Computed values

Calculations on monoclinic Ca8 Ir1 Sn2 [C2/m] with r2SCAN yield a unscreened plasma energy of free electrons of 1.74 eV, a least unscreened plasma energy over polarisations of 1.20 eV, a lowest plasmon of 10.73 eV, a sunlight absorbed by an opaque piece of 52 %, a daylight through a 10 nm film of 29 % and a width of hyperbolic range of 0.06 eV.
Calculations on monoclinic Cd1 O4 P1 Rb1 [P21/m] with r2SCAN yield an electrons per atom (filled shells, O 2p) of 5.1 and a band centre from the valence band top (filled shells, O 2p) of -2.37 eV.
Calculations on cubic Cl6 Cs2 Cu1 Sb1 [Fm-3m] with HSE06 yield a theoretical band gap of 1.66 eV. Measurements on Cl6 Cs2 Cu1 Sb1 (double perovskite, Fm-3m) find an optical gap of 1.5 eV (film, 298 K, direct, UV-Vis Tauc plot).
With r²SCAN+rVV10, we obtain for orthorhombic Ba1 In2 Se2 Te2 [Cccm] a gap slope with pressure of -10.5 meV/GPa, a theoretical gap slope with log volume of 0.28 eV, a theoretical least direct gap slope with log volume of -0.39 eV and a hydrostatic bulk modulus of 26.5 GPa.
With r2SCAN, we obtain for the 121Sb Mössbauer parameters of orthorhombic Pd5 Sb2 Sr1 [Immm] an isomer shift against InSb (Sb) of 1.58 mm/s, a quadrupole coupling (Sb) of -6.80 mm/s, a field gradient Vzz (Sb) of 15.5 ×10²¹ V/m² and a field gradient's asymmetry (Sb) of 0.84.
With r2SCAN, we obtain for hexagonal Al1 Ir3 Zr2 [P63/mmc] an absorption of a small sphere in water (400 to 700 nm) of 12 μm²/μm³ and an absorption of a small sphere in water (700 to 1350 nm) of 3.8 μm²/μm³.
Calculations on monoclinic Cd2 Cl8 Mn1 Pb1 [P2/m] with HSE06 yield a sizes of the largest moments within atomic spheres (Mn) of 4.50 μB.
Calculations on trigonal Cr1 La1 O6 U1 [P-31c] with HSE06 yield a theoretical least direct gap of 3.20 eV and a theoretical band gap with spin-orbit coupling of 3.00 eV.